Calculations on a loss peak (mostly the symmetric stretch of H bonded to Ru and Si) in the infrared difference spectrum (after less before, reacting groups only, field normal to the surface, 20 cm-1 line width) of the step SiH3* → SiH2* + H* (earlier: SiH4 dissociates at its bond to H) on uncovered (0001) face of ruthenium (1.0 nm² cell) with r2SCAN+rVV10 (remark: not checked against measurements; other bonds also changed, which the equation doesn't show; the product may have lower forms) yield a per-cell reduction in infrared intensity I$_{IR}$, from peak height as a single-line equivalent of 14 km/mol. Calculations on a loss peak (mostly the bend of NH bonded to two Si) in the infrared difference spectrum (after less before, reacting groups only, field normal to the surface, 20 cm-1 line width) of the step Ru(chd)(CO)3 → Ru(chd)(CO)2* + CO (chd = 1,3-cyclohexadiene) on (0001) face of beta-Si$_3$N$_4$ carrying 6.0 NH$_2$ sites and 6.0 NH sites per nm² (1.5 nm² cell) with r2SCAN+rVV10 (remark: not checked against measurements; the product may have lower forms) yield a per-cell reduction in infrared intensity I$_{IR}$, from peak height as a single-line equivalent of 24 km/mol. With r2SCAN+rVV10, we obtain for a loss peak (mostly the Si-O stretch of O bonded to Si and Zn) in the infrared difference spectrum (after less before, reacting groups only, field normal to the surface, 20 cm-1 line width) of the step Zn-O-H* + Hf(NMe2)4 → Zn-O-Hf(NMe2)3* + HNMe2 (earlier: ZnMe2 binds at O-H and loses Me as CH4, then H2O replaces the grafted group's Me with OH, releasing CH4) on α-cristobalite SiO$_2$(101) surface with 4.9 single silanol groups per nm² (1.6 nm² cell) (remark: not checked against measurements; the product may have lower forms) a per-cell reduction in infrared intensity I$_{IR}$, from peak height as a single-line equivalent of 73 km/mol. Calculations on a loss peak (mostly the symmetric C-H stretch of CH3 bonded to Al; the lower in wavenumber of 2 such) in the infrared difference spectrum (after less before, reacting groups only, field normal to the surface, 20 cm-1 line width) of the step AlMe2* → AlMe* + Me* (earlier: AlMe3 monomer dissociates at its bond to Me) on bare amorphous InGaZnO4 (1.2 nm² cell) with r2SCAN+rVV10 (remark: not checked against measurements; one small patch, and a learned potential made the glass; the product may have lower forms) yield a per-cell reduction in infrared intensity I$_{IR}$, from peak height as a single-line equivalent of 4.4 km/mol.